compound; system; theory; r_min(Si–W), charge state q = -1 [angstrom]; off-centre displacement of the Si atom at charge -1 [angstrom]
2H-S2W; substitutional Si impurity at the S site; r2SCAN+rVV10; 2.46; 0.09